DFT results

a monolayer of AlGaTe<sub>3</sub> adopting the α-In<sub>2</sub>Se<sub>3</sub> structure, layer sequence Te–Ga–Te–Al–Te from top to bottom (reversed form, fourfold metal above, in the cell of the polar form with fourfold metal below) was studied in DFT-LDA (remark: not checked against measurements; the polar form is unstable), where its ΔV (vacuum above minus vacuum below) equals 1.172 V.
an α-In2Se3-type monolayer of Ga2Se2Te (Se-Ga-Se-Ga-Te from the bottom) (the polar form is the one with its fourfold metal below, in the reversed form with its fourfold metal above, on the polar form's lattice) was studied in r2SCAN+rVV10 (remark: not checked against measurements), where its ΔV (vacuum above minus vacuum below) equals 1.474 V.
Within optB86b-vdW, a SnSe<sub>2</sub> monolayer on a polar CuBiP<sub>2</sub>Se<sub>6</sub> monolayer (√3×√3/1×1 supercell, twist angle 30°, polar layer strained to match, its polarization pointing toward SnSe<sub>2</sub>, which is on its Cu side) (remark: not checked against measurements) is found to have a ΔV (vacuum above minus vacuum below) of 0.088 V.